Calculated properties

Task: estimate the PBEsol on HSE06 geometries result for an N vacancy (charge +3; 4.4 Å into the GaN from the interface; nearest its centre are Ga at 2.4 Å, Ga at 2.4 Å and Ga at 2.4 Å) in a stack of SiO2/GaN(1-100) interface (remark: atoms' shifts narrowly missed their lab check; one small model of the interface).
Answer: initial-state N 1s BE shift due to the defect for the atom with the highest of 3 distinct values 3.2 Å from its center 1.59 eV, defect-induced initial-state Ga 2p CLS of a single atom at 3.2 Å from the centre of the defect 1.38 eV and initial-state contribution to the defect-induced N 1s binding-energy shift ΔE_B, averaged over 2 atoms at a distance of 3.3 Å from the defect center 1.50 eV

Q: What does harmonic transition-state theory on optB88-vdW//rev-vdW-DF2 give for the reaction NiCp(NO)* → Ni(cyclo[CCHCHCHCH])(NO)* + H* on Al-terminated Ni2Al3(10-11) (remark: the same calculation in rev-vdW-DF2 missed its lab check on barriers; it probably has a faster way to split; only an estimate, as no saddle converged; further bonds break past the saddle)?
A: The log10 of the forward rate constant in s⁻¹ at 200 °C is 10.9, the log10 of the forward rate constant in s⁻¹ at 300 °C is 11.4, the log10 of the forward rate constant in s⁻¹ at 400 °C is 11.7, the lg(k_rev/s⁻¹) at 300 °C, site-normalised, unit coverages is 9.7 and the log10 of the reactive sticking coefficient at 300 °C is 0.0.

Task: estimate the r²SCAN on HSE06 geometries result for Al on Si's site next to B on C's site in 4H-SiC in P63mc (4H polytype, charge -1, spin 1/2, on the hexagonal site of Si and the quasi-cubic site of C, about Cs symmetry, nucleus: C with 3 Si at 1.85 Å and 1 Al at 1.96 Å, 3.29 Å from the atom with the most spin).
Answer: spin density integrated over the atom's Voronoi cell 0.031 electrons

Task: estimate the r2SCAN result for an O atom (bonded to 2 In, 1 Ga and 1 Zn; to 1 In, 1 Ga and 1 Zn without the defect; 3.23 Å from the defect) at interstitial H (charge -1; as a hydroxyl; nearest metals In at 2.6 Å, In at 2.6 Å, In at 2.6 Å, Ga at 2.7 Å and Zn at 2.9 Å) in amorphous In-Ga-Zn oxide (In:Ga:Zn = 5:1:6) (remark: such values missed their lab check; a learned potential made the glass; it may ionize in a larger cell; metals trap two of the electrons, and in HSE06 such forms are almost never as stable as charge +1; includes a lasting rearrangement of the glass).
Answer: nuclear quadrupole coupling constant C_Q of ¹⁷O 2.39 MHz and EFG asymmetry parameter η 0.62

Task: estimate the r²SCAN+rVV10 result for a rearranged form of fluorinated α-Al2O3(1-102), with terminal F and bridging F, after adsorbing 3.3 HF per nm² (lateral cell area of 1.22 nm²) (remark: a rebuilt layer, which a real surface needn't reach).
Answer: average Bader charge, before surface modification, on surface O atoms that receive 1 added H -1.71 e, post-modification mean Bader charge of surface O bound to 1 added H -1.50 e, mean O–Al back-bond length before modification, for back bonds that stay intact, surface O bonded to 1 of the added H 1.767 Å and post-modification average O–Al back-bond distance (unbroken bonds) at surface O sites with 1 added H 1.913 Å

Q: What does LAK ΔSCF on r²SCAN geometries give for a Zn atom (neighbours O at 1.89, 2.00, 2.01 and 2.14 Å; nearest metal Ga at 2.97 Å; 2.6 Å from the defect) at interstitial H (charge +1; as a hydroxyl; nearest metals Zn at 2.6 Å, Zn at 2.6 Å, Zn at 2.7 Å, Zn at 3.1 Å and Ga at 3.4 Å) in amorphous oxide of Ga and Zn in the atomic ratio 1:5 (remark: not checked against measurements; a learned potential made the glass; includes a lasting rearrangement of the glass; without the cell's charged background, about 0.2 eV higher per unit of positive charge)?
A: The Zn 2p binding energy relative to the average for zinc in the defect-free film is 0.40 eV.

Q: What does r2SCAN give for an O atom (bonded to 2 In and 1 Ga; 3.29 Å from the defect) at an O vacancy (charge 0; the missing O was bonded to 3 In and 1 Ga; nearest metals Ga at 1.6 Å, In at 2.1 Å, In at 2.6 Å, In at 2.6 Å and Ga at 3.6 Å) in amorphous oxide of In and Ga in the atomic ratio 1:1 (remark: such values missed their lab check; a learned potential made the glass)?
A: The nuclear quadrupole coupling constant C_Q of ¹⁷O is 1.81 MHz and the EFG asymmetry parameter η is 0.46.

Task: estimate the HSE06-D3(BJ)//r²SCAN+rVV10 result for the etch step *NH + HF(g) → F (held as an anion, near the surface but with no covalent bond to it) + *NH-H (HF splitting its H-F bond) on AlN(10-10) with coadsorbed NH2 (one on each surface Al) and H (one on each surface N) (periodic slab with a lateral area of 0.93 nm²) (remark: not checked against measurements; other bonds change too).
Answer: product energy relative to the separated reactants -1.04 eV

Task: estimate the B2GP-PLYP-D3(BJ)//ωB97X-D3(BJ) result for the ScCl(NiPr2) + Cl channel of gas-phase ScCl2(NiPr2) dissociation (remark: not checked against measurements).
Answer: dissociation energy at 0 K 5.48 eV

Q: What does BEEF-vdW on rev-vdW-DF2 geometries give for an ordered monolayer of the carboxylic acid C19H38O2 (R-COOH → RCOO* + ½ H2, R = octadecyl) on (0001) face of bare cobalt (5.44 molecules per square nanometre, with 2 in the computational cell) (remark: this kind of calculation missed its lab check; such changes were mostly too negative)?
A: The overlayer-induced change in work function ΔW is -1.36 eV.

Task: estimate the HISS result for an interstitial O defect in the near-interface region of an amorphous HfO2/monolayer WS2 stack (0.1 Å into the monolayer WS2 from interface 1, bonded to 1 S at charge 0, bonded to 1 H + 1 Hf at charge -2, Fermi level at the VBM of monolayer WS2, against O2 molecules) (remark: one site in one model; not checked against measurements).
Answer: formation energy of the defect with charge q = 0 -0.52 eV and formation energy of the defect with charge q = -1 1.49 eV

Task: estimate the harmonic transition-state theory on RPBE//rev-vdW-DF2 result for the dissociation of adsorbed CHNH into adsorbed HCN and H on the Al/Ru-terminated RuAl(110) surface.
Answer: log10 of the forward rate constant in s⁻¹ at 200 °C 2.0, log10 of the forward rate constant in s⁻¹ at 300 °C 4.0, log10 of the forward rate constant in s⁻¹ at 400 °C 5.5 and lg(k_rev/s⁻¹) at 300 °C, site-normalised, unit coverages 0.5

Task: estimate the HSE06 ΔSCF on r²SCAN+rVV10 geometries result for a Cl atom (in Cl2HHfO; bonded to Hf; accepting an H bond from O; one of 2 alike) of the adsorbed product of the step O-HfCl3* + H2O → O-HfCl2(OH)* + HCl (earlier: HfCl4 binds at O-H and loses Cl as HCl) on amorphous InGaZnO4 with 6.9 OH per nm² (coverage 0.86 per nm²) (remark: not checked against measurements; one small patch, and a learned potential made the glass; the surface is metastable, as it has a lower form; the product may have lower forms).
Answer: Cl 2p3/2 core-level shift (CLS) from the line of Cl bound to Hf in gas-phase HfCl4 -3.58 eV

Q: What does HSE06 + one-dimensional multiphonon theory give for C on Si's site next to interstitial H in α-quartz SiO2 in P3221 (net spin 1 μB at charge 0 and 0 μB at charge -1, in a metastable form at charge -1) (remark: it has rearranged away from the named sites; one charge is never the lowest (negative U); such values missed their lab check badly, and real capture can be far faster)?
A: The direct multiphonon-emission cross section for conduction-band electron capture at 300 K, q = 0 is 3.5e-14 cm², the direct multiphonon-emission cross section for conduction-band electron capture at 150 K, q = 0 is 4.9e-14 cm², the direct multiphonon-emission cross section for conduction-band electron capture at 450 K, q = 0 is 2.8e-14 cm², the C_n (300 K, direct multiphonon capture, defect charge q = 0 before capture) is 5.8e-07 cm³/s and the activation energy of the electron capture cross-section near 300 K, charge state 0 is -0.01 eV.

Task: estimate the rev-vdW-DF2 result for an ordered monolayer of the thiol C2H6S (R-SH → RS* + H*, R = ethyl, H* on a surface anion) on bare wurtzite ZnO(10-10) (3.98 molecules per square nanometre, with 2 in the computational cell) (remark: this kind of calculation missed its lab check).
Answer: d_SAM (top uncoated-surface atom to top adsorbate atom, excl. H) 3.7 Å

Task: estimate the G0W0@ωB97X-D3(BJ)//ωB97X-D3(BJ) result for gaseous NSi2H6 (name: disilylaminyl radical) (remark: not checked against measurements).
Answer: binding energy of the occupied level numbered 7 from the HOMO, degenerate sets counted once 13.5 eV, binding energy of the occupied level numbered 8 from the HOMO, degenerate sets counted once 13.5 eV, binding energy of the occupied level numbered 9 from the HOMO, degenerate sets counted once 13.7 eV, binding energy of the occupied level numbered 10 from the HOMO, degenerate sets counted once 13.9 eV, binding energy of the occupied level numbered 11 from the HOMO, degenerate sets counted once 14.2 eV and binding energy of the occupied level numbered 12 from the HOMO, degenerate sets counted once 17.1 eV

Task: estimate the rev-vdW-DF2 result for the reaction ZrCpCl2* → ZrCl2* + (Cp)* on Al-terminated D023-ZrAl3(110) (remark: this method puts whole depositions too far uphill).
Answer: reaction energy with each species adsorbed separately 0.83 eV

Task: estimate the PBEsol result for a perovskite cell of 8 CaTiO3 units with co-substitution of 1 Ca by Sr and 1 Ti by Hf (single stress-free SQS cell, P1) (remark: not checked against measurements).
Answer: min. optical phonon freq. at Γ (40 atoms/cell, no NAC) 69 cm⁻¹ and maximum zone-center optical frequency ω_max for the 40-atom cell excluding LO-TO splitting 812 cm⁻¹

Task: estimate the RPBE on r²SCAN geometries result for Zn migration by the interstitial mechanism in W in Pm-3n (remark: not checked against measurements; activation energies built on it missed their lab check).
Answer: E_m (3D) 0.32 eV

Task: estimate the ωB97X-D3(BJ) result for gaseous RuH4(O).
Answer: dipole moment 1.12 D

Q: What does rev-vdW-DF2 give for Si2Cl6 adsorbed at 3.2 N(CH3)2 nm⁻² precoverage on the Si-terminated tetragonal MoSi2(112) surface (simulation cell of 1.24 nm² in the surface plane)?
A: The net adsorbate charge (Bader partitioning of the electron density) is -0.03 e, the adsorption-induced work function change is 0.08 eV and the highest harmonic vibrational frequency of the adsorbate is 592 cm⁻¹.

Task: estimate the optB88-vdW on rev-vdW-DF2 geometries result for an ordered monolayer of the thiol C18H38S (R-SH → RS* + ½ H2, R = octadecyl) on bare Ru(0001) (5.29 molecules per nm², 1 per cell) (remark: not checked against measurements; noisy by about 0.05 eV).
Answer: φ (uncoated substrate) 5.31 eV

Task: estimate the RPBE ΔSCF on r²SCAN+rVV10 geometries result for an N atom (in NH3, which has no bond to the surface; bonded to 3 H; accepting an H bond from N, donating an H bond to N) of reacted NH2 (turned into NH3 (with H from the slab, with no bond to the surface)) on (111) face of TiN with NH filling all positions of the missing next nitrogen layer (coverage 1.08 × 10¹⁴ cm⁻²) (remark: not checked against measurements; an idealized termination; other products may be lower; a charge-transfer final state, so the main line may lie higher).
Answer: XPS chemical shift of N 1s vs. N bonded to 3 H in NH3(g) (adsorbate-free surface work function added) -3.46 eV

Q: What does HSE06+rVV10 on r²SCAN+rVV10 geometries give for one In adatom on free-standing graphene with an isolated C vacancy at a biaxial tensile strain of 2% (remark: not checked against measurements; assumes that the spin changes freely)?
A: The energy barrier for passing through the monolayer from the landing site is 2.44 eV.

Task: estimate the ωB97X-D3(BJ) result for the gas-phase ligand-exchange reaction GeH4 + SiH2I2 → GeH3I + SiH3I.
Answer: d(Ge-H) for the reacting bond of reactant 1 1.53 Å, MBO of the reacting Ge–H bond in reactant 1 0.96, net charge on the Ge atom in reactant 1 by Hirshfeld partitioning 0.24 e, length of the silicon–iodine bond that reacts in the second reactant 2.41 Å, Si-I Mayer BO (reacting bond, reactant 2) 1.18 and q_Hirshfeld(Si) in reactant 2 0.24 e

Task: estimate the r²SCAN+rVV10 result for one Zr atom on a free-standing 1H-MoSe2 sheet missing one complete MoSe_6 trigonal prism (remark: this method missed its lab check; includes a lasting relaxation of the sheet; the empty opening is metastable).
Answer: E_b at the lowest-energy site, relative to the free atom (positive = bound) 9.20 eV, transition-state energy relative to the isolated atom, for passage through the sheet -8.66 eV, lowest-energy-site energy with respect to bulk zirconium -3.24 eV, E_f of the penetration transition state (μ_Zr = bulk Zr) -2.70 eV, relative energy of the deepest site (zero: adatom on pristine sheet) -6.82 eV and energy at the through-sheet saddle point with respect to an adatom on the defect-free sheet -6.28 eV

Task: estimate the CCSD(T)//ωB97X-D3(BJ) result for the gas-phase ion-pair formation e⁻ + ScCl2(OtBu) → ScCl2⁻ + OtBu⁺ (rearranged) + e⁻ (remark: not checked against measurements; spin-contaminated).
Answer: 0 K thermochemical limit for the reaction 9.86 eV

Task: estimate the r2SCAN result for a free-standing 0.45 nm diameter [100] nanowire of Pt2Si in I4/mmm (4 atoms per unit cell, composition Pt2Si2, T = 300 K, transport along the wire axis) (remark: not checked against measurements; gapped, so only thermal carriers conduct and the value is very unsure).
Answer: ballistic conductance 0.678 G₀, Sharvin conductance per unit cross section G_Sh/A 0.335 ×10¹⁵ S/m², ratio of ballistic conductance per cross-sectional area to that of the bulk 0.674 and electrical conductivity normalized to the bulk value for the same constant relaxation time 0.238

Task: estimate the LDA result for polar orthorhombic (Pca21) Hf0.5Zr0.5O2 with Y on 12.5% of the cation sites and F on 6.25% of the anion sites (stress-free, one quasi-random Hf14Zr14Y4O60F4 cell, uniform polarization reversal through the tetragonal structure) (remark: the same calculation in r2SCAN+rVV10 missed its lab check; the tetragonal structure is distorted; real films switch at far lower fields).
Answer: intrinsic coercive field from the maximum slope of the switching path, forward 10.1 MV/cm and intrinsic E_c from the steepest slope of the path (backward) 10.4 MV/cm

Task: estimate the BEEF-vdW on rescaled rev-vdW-DF2 geometries result for B absorbed interstitially just under the Si-terminated PtSi(011) surface (a, b, c labelled so that b < a < c, 1.3 B atoms per square nanometre, most stable site no deeper than 2.37 Å) (remark: the same calculation in rev-vdW-DF2 missed its lab check on pure metals; a host atom moved far off its site; reference state: metastable, as a structure with a displaced host atom lies lower).
Answer: energy relative to the B adatom 0.42 eV

Task: estimate the r²SCAN+rVV10 result for an unsupported ultrathin film of rutile-phase GeO2 (P42/mnm) consisting of 8 cation planes parallel to (110) (clean surface) (remark: this method missed its lab check).
Answer: percentage change from bulk in the separation of cation layers 1 and 2 (labelled from the surface inwards, mean of upper and lower faces) 0.8 %, percentage change from bulk in the separation of cation layers 2 and 3 (labelled from the surface inwards, mean of upper and lower faces) 0.3 %, percentage change from bulk in the separation of cation layers 3 and 4 (labelled from the surface inwards, mean of upper and lower faces) -0.1 % and percentage change from bulk in the separation of cation layers 4 and 5 (labelled from the surface inwards, mean of upper and lower faces) 0.1 %

Q: What does r²SCAN + SOC give for Sn4AuNi2 in R-3m (remark: not checked against measurements)?
A: The λ_ep is 0.284, the transport e-ph coupling strength in the a direction, λ_tr,a is 0.293, the transport EPC constant λ_tr (c axis) is 0.301 and the Allen-Dynes logarithmic average phonon frequency is 12.2 meV.